r2SCAN+rVV10 predicts that AuAlSe2 [Ibam] has a computed energy gap of 1.61 eV.
r2SCAN gives Ba2InOsO6 [Fm-3m] a computed energy gap of 1.17 eV.
r2SCAN gives SnSi(PO4)2 [C2/m] a computed energy gap of 4.75 eV.
r2SCAN+rVV10 gives NpSe [Fm-3m] a computed energy gap of 0.00 eV.
r2SCAN+rVV10 gives Cd4Te2SeS [I-42m] a computed energy gap of 0.93 eV.
r2SCAN gives EuBi2O4Cl [P4/mmm] a computed energy gap of 0.77 eV.
r2SCAN predicts that Ti2PbC [P63/mmc] has a computed energy gap of 0.00 eV.
r2SCAN gives Ti2Sn3O10 [Cmm2] a computed energy gap of 2.34 eV.
r2SCAN predicts that Sr2P4O12·6H2O [P-1] has a computed energy gap of 6.18 eV.
r2SCAN+rVV10 gives monoclinic NbTe2 [C2/m] a computed energy gap of 0.00 eV. In experiments on it, the band gap is 0 eV (a metal, no gap).
r2SCAN predicts that LiGaRh4O8 [F-43m] has a computed energy gap of 1.22 eV.
r2SCAN+rVV10 gives Ba2GaSbS5 [Pnma] a computed energy gap of 2.54 eV.